{"compound": "ZnAl2SnN4", "space_group": "Pm", "system": "(001) in-plane biaxial strain of +2%", "method": "r²SCAN", "volume per atom [A^3/atom]": 12.2}
{"compound": "GaAs5Se6Te3", "space_group": "P3m1", "system": "-1.5% biaxial strain in the (0001) plane", "method": "HSE06+D3(BJ)", "calculated band gap E_g [eV]": 0.38}
{"compound": "Ru3NiCo3", "space_group": "R3m", "method": "PET-OMat-S (machine-learned potential)", "enthalpy of formation [eV per atom]": 0.18}
{"compound": "ZnBH5", "space_group": "C2/c", "method": "HSE06", "conduction-band effective mass [m0]": 0.53}